Computed values

formula  case  theory  remark  result
gaseous CF2ClI  name: chlorodifluoroiodomethane  ωB97X-D3(BJ)  -  smallest fluorine–carbon–iodine angle 109 deg; largest angle subtended at C by F and I 110 deg
amorphous indium gallium zinc oxide with an atomic ratio of In:Ga:Zn = 2:2:1  O atom (neighbours Ga at 1.91 Å (which has 5 O), Ga at 1.91 Å (5 O), In at 2.08 Å (5 O); 2.5 Å from the defect) at interstitial H (charge -1; as H on metal; nearest metals Ga at 1.6 Å, In at 1.9 Å, Ga at 2.7 Å, Zn at 3.1 Å and Ga at 3.2 Å)  r2SCAN meta-GGA  not checked against measurements; a learned potential made the glass; usually not the lowest form at this charge; without the cell's charged background, about 0.2 eV higher per unit of positive charge; with the core hole its sign may differ  O 1s binding energy shift without final-state effects, relative to the O average in the defect-free film -0.70 eV; initial-state ΔBE(O 1s) vs. the same atom without the defect -1.06 eV